DFT results

At the r²SCAN+D3(BJ) level, NbOBr3 [Aem2] shows a formation energy of -1.68 eV/atom. In the lab, NbOBr3 (phase not stated) shows a formation enthalpy of -179.3 kcal/mol (298 K).